Calculated properties

monoclinic KO<sub>3</sub>Cl (010), 5.6-Å-thick slab by r²SCAN => electron affinity 0.98 eV
CdPbSeTe (11-20) in P3m1, 9.2-Å-thick slab by PBE => electron affinity 3.35 eV